Simulation summary

1. hexagonal Sc₆Rb₂Te₉ (space group P6̄2m, hexagonal): r²SCAN+rVV10 modulus of rigidity (G) 19 GPa, E-modulus 49 GPa
2. orthorhombic Al₂MgTe₃Se (space group Aem2, orthorhombic): r²SCAN+rVV10 modulus of rigidity (G) 18 GPa, E-modulus 45 GPa
3. triclinic Sn₃Sc₄O₁₂ (space group P1̄, triclinic): DFT (r2SCAN) modulus of rigidity (G) 84 GPa, E-modulus 220 GPa
4. In8Ga7MoF32 (space group P-1): DFT (r2SCAN) modulus of rigidity (G) 16 GPa, E-modulus 40 GPa
5. ScHf2N (space group R-3m): DFT (r2SCAN) modulus of rigidity (G) 88 GPa, E-modulus 217 GPa
6. orthorhombic NiNd₂Ge₃ (space group Imm2, orthorhombic): DFT (r2SCAN) modulus of rigidity (G) 52 GPa, E-modulus 131 GPa
7. Bi2VSbO6(SeO4)2 (space group P-31c): r²SCAN+rVV10 modulus of rigidity (G) 24 GPa, E-modulus 63 GPa
8. tetragonal In₄Sc₆Y₂Ba₂O₃ (space group I4/mmm, tetragonal): DFT (r2SCAN) modulus of rigidity (G) 36 GPa, E-modulus 88 GPa